First-principles data

- MgScNi (P6̄2m, hexagonal), (101̄0) face, d_slab = 12.1 Å: MACE-MPA-0 (machine-learned potential) surface energy 1.1 J/m^2
- Tl₂ZnF₄ (I4/mmm, tetragonal), (001) face, d_slab = 20.7 Å: WC (remark: doubtful: it includes the strain energy of another functional's geometry) surface energy 0.1 J/m^2
- Sr₂SbBr (I4₁/amd, tetragonal), (001) face, d_slab = 10.0 Å: r²SCAN surface energy 0.3 J/m^2
- ordered ScAs₀.₅Sb₀.₅ (R3̄m, rhombohedral), (112̄0) face, d_slab = 3.9 Å: r²SCAN surface energy 1.0 J/m^2